First-principles data

We ran DFT (r2SCAN) on near-interfacial V_O defect containing 2 added H atoms, a-Al₂O₃ on a-In₃GaZn₂O₈ (at a depth of 2.6 Å in amorphous In₃GaZn₂O₈ from interface 1) (remark: one site in one model; the defect moves or rebonds away from this site; a lower structure may be missing; the passivant doesn't stay bonded at the defect; an unsure charge correction; not checked against measurements) and found that its binding energy of 2 H atoms relative to separate interstitials 5.3 Å into amorphous In₃GaZn₂O₈ (positive if bound), Fermi level at the amorphous In₃GaZn₂O₈ valence-band edge is -2.13 eV and its binding energy (positive if bound) relative to 2 separate atoms of interstitial H 5.3 Å into the amorphous In₃GaZn₂O₈, Fermi level at mid-gap of amorphous In₃GaZn₂O₈ is -2.13 eV.